When hexagonal O4SiTi (space group P-6m2, hexagonal) is calculated with rigid-ion Morse (force field) (remark: without LO-TO splitting), the highest-frequency Γ mode without LO–TO splitting is 1066 cm-1.